Computed values

r²SCAN+rVV10 run on BiHfSe (C2/m) finished: Bader partial charge averaged over Bi sites = -0.60 e, Bader partial charge averaged over Hf sites = 1.69 e, Bader partial charge averaged over Se sites = -1.08 e
r²SCAN+rVV10 run on K4SrP2S8 (Ibam, no. 72) finished: Bader partial charge averaged over K sites = 0.84 e, Bader partial charge averaged over Sr sites = 1.56 e, Bader partial charge averaged over P sites = 1.64 e, Bader partial charge averaged over S sites = -1.02 e
DFT (r2SCAN) run on La12Co5Zn (Immm, no. 71) finished: Bader partial charge averaged over La sites = 0.72 e, Bader partial charge averaged over Co sites = -1.43 e, Bader partial charge averaged over Zn sites = -1.51 e
r²SCAN+rVV10 run on TlIn2PaSe4 (P2/m, no. 10) finished: Bader partial charge averaged over Tl sites = 0.50 e, Bader partial charge averaged over In sites = 0.76 e, Bader partial charge averaged over Pa sites = 2.03 e, Bader partial charge averaged over Se sites = -1.01 e
r²SCAN+rVV10 run on Li2SrPbSb2 (P-3m1, no. 164) finished: Bader partial charge averaged over Li sites = 0.87 e, Bader partial charge averaged over Sr sites = 1.42 e, Bader partial charge averaged over Pb sites = 0.15 e, Bader partial charge averaged over Sb sites = -1.65 e
r²SCAN+U run on Cr3(PO4)2 (chromium(II) phosphate) (P-1, no. 2) finished: Bader partial charge averaged over Cr sites = 1.52 e, Bader partial charge averaged over P sites = 3.88 e, Bader partial charge averaged over O sites = -1.54 e
DFT (r2SCAN) run on ZrMnIn5 (P4/mmm, no. 123) finished: Bader partial charge averaged over Zr sites = 1.19 e, Bader partial charge averaged over Mn sites = 0.27 e, Bader partial charge averaged over In sites = -0.29 e
r²SCAN+U run on Na2InCrO4 (P2/m, no. 10) finished: Bader partial charge averaged over Na sites = 0.86 e, Bader partial charge averaged over In sites = 1.88 e, Bader partial charge averaged over Cr sites = 1.83 e, Bader partial charge averaged over O sites = -1.36 e
r²SCAN+U run on La2Np2O9 (P-1, no. 2) finished: Bader partial charge averaged over La sites = 2.24 e, Bader partial charge averaged over Np sites = 2.83 e, Bader partial charge averaged over O sites = -1.13 e
DFT (r2SCAN) run on Yb2SnNbO6 (C2/m, no. 12) finished: Bader partial charge averaged over Yb sites = 1.92 e, Bader partial charge averaged over Sn sites = 1.39 e, Bader partial charge averaged over Nb sites = 2.83 e, Bader partial charge averaged over O sites = -1.34 e
DFT (r2SCAN) run on CaScZnGa (F-43m) finished: Bader partial charge averaged over Ca sites = 1.28 e, Bader partial charge averaged over Sc sites = 1.40 e, Bader partial charge averaged over Zn sites = -1.07 e, Bader partial charge averaged over Ga sites = -1.62 e
r²SCAN+U+rVV10 run on C14H30CoN2O16 (P-1) finished: Bader partial charge averaged over N sites = -1.13 e, Bader partial charge averaged over H sites = 0.44 e, Bader partial charge averaged over Co sites = 1.47 e, Bader partial charge averaged over C sites = 0.57 e, Bader partial charge averaged over O sites = -1.26 e
DFT (r2SCAN) run on Y2Pd12Ga7 (P-3, no. 147) finished: Bader partial charge averaged over Y sites = 1.81 e, Bader partial charge averaged over Pd sites = -0.53 e, Bader partial charge averaged over Ga sites = 0.40 e
r²SCAN+rVV10 run on Sr3SnBi3 (Pnma) finished: Bader partial charge averaged over Sr sites = 1.39 e, Bader partial charge averaged over Sn sites = -0.04 e, Bader partial charge averaged over Bi sites = -1.37 e
DFT (r2SCAN) run on Sr3Zn2In2Ge4 (P-3m1, no. 164) finished: Bader partial charge averaged over Sr sites = 1.40 e, Bader partial charge averaged over Zn sites = -0.11 e, Bader partial charge averaged over In sites = 0.37 e, Bader partial charge averaged over Ge sites = -1.18 e
r²SCAN+rVV10 run on ThOBr (R-3m, no. 166) finished: Bader partial charge averaged over Th sites = 2.23 e, Bader partial charge averaged over O sites = -1.44 e, Bader partial charge averaged over Br sites = -0.71 e
DFT (r2SCAN) run on CaGaF5 (P2_12_12_1, no. 19) finished: Bader partial charge averaged over Ca sites = 1.72 e, Bader partial charge averaged over Ga sites = 2.20 e, Bader partial charge averaged over F sites = -0.78 e
DFT (r2SCAN) run on La3In4 (Cmcm, no. 63) finished: Bader partial charge averaged over La sites = 1.31 e, Bader partial charge averaged over In sites = -0.98 e
DFT (r2SCAN) run on SrCu2S2 (Pnma, no. 62) finished: Bader partial charge averaged over Sr sites = 1.50 e, Bader partial charge averaged over Cu sites = 0.40 e, Bader partial charge averaged over S sites = -1.15 e
r²SCAN+U run on Rb2NpW3O12 (R-3m, no. 166) finished: Bader partial charge averaged over Rb sites = 0.92 e, Bader partial charge averaged over Np sites = 2.62 e, Bader partial charge averaged over W sites = 3.26 e, Bader partial charge averaged over O sites = -1.19 e
DFT (r2SCAN) run on La3Ni4Ge2Si2 (Immm, no. 71) finished: Bader partial charge averaged over La sites = 1.52 e, Bader partial charge averaged over Ni sites = -0.57 e, Bader partial charge averaged over Ge sites = -0.91 e, Bader partial charge averaged over Si sites = -0.23 e
r²SCAN+rVV10 run on C12H17BO4S (P-1, no. 2) finished: Bader partial charge averaged over C sites = 0.15 e, Bader partial charge averaged over H sites = 0.04 e, Bader partial charge averaged over B sites = 2.29 e, Bader partial charge averaged over O sites = -1.25 e, Bader partial charge averaged over S sites = 0.27 e
DFT (r2SCAN) run on Zr6Ga3C2N (C2/m, no. 12) finished: Bader partial charge averaged over Zr sites = 1.64 e, Bader partial charge averaged over Ga sites = -1.16 e, Bader partial charge averaged over C sites = -2.20 e, Bader partial charge averaged over N sites = -1.93 e
r²SCAN+rVV10 run on C13H8AgF3N4O3S2 (P-1) finished: Bader partial charge averaged over F sites = -0.68 e
DFT (r2SCAN) run on Mg3CuAg4 (I4/mmm, no. 139) finished: Bader partial charge averaged over Mg sites = 1.56 e, Bader partial charge averaged over Cu sites = -0.09 e, Bader partial charge averaged over Ag sites = -1.15 e
r²SCAN+U run on double perovskite Sr2FeIrO6 (P2_1/c, no. 14) finished: Bader partial charge averaged over Sr sites = 1.64 e, Bader partial charge averaged over Fe sites = 1.91 e, Bader partial charge averaged over Ir sites = 2.04 e, Bader partial charge averaged over O sites = -1.20 e
r²SCAN+rVV10 run on NaTlGa2Cl8 (R-3) finished: Bader partial charge averaged over Na sites = 0.89 e, Bader partial charge averaged over Tl sites = 0.82 e, Bader partial charge averaged over Ga sites = 1.65 e, Bader partial charge averaged over Cl sites = -0.63 e
DFT (r2SCAN) run on Ba2MgGa2 (Immm) finished: Bader partial charge averaged over Ba sites = 1.12 e, Bader partial charge averaged over Mg sites = 1.26 e, Bader partial charge averaged over Ga sites = -1.75 e
DFT (r2SCAN) run on Y6In3O (Cmc21) finished: Bader partial charge averaged over Y sites = 1.27 e, Bader partial charge averaged over In sites = -2.03 e, Bader partial charge averaged over O sites = -1.51 e
r²SCAN+U run on Ti4O7 (C2/m) finished: Bader partial charge averaged over Ti sites = 2.21 e, Bader partial charge averaged over O sites = -1.27 e
DFT (r2SCAN) run on BiTiBO5 (C2/c) finished: Bader partial charge averaged over Bi sites = 2.05 e, Bader partial charge averaged over Ti sites = 2.36 e, Bader partial charge averaged over B sites = 2.42 e, Bader partial charge averaged over O sites = -1.36 e
r²SCAN+rVV10 run on Tl4Pd3Cl10 (I-42d, no. 122) finished: Bader partial charge averaged over Tl sites = 0.77 e, Bader partial charge averaged over Pd sites = 0.67 e, Bader partial charge averaged over Cl sites = -0.51 e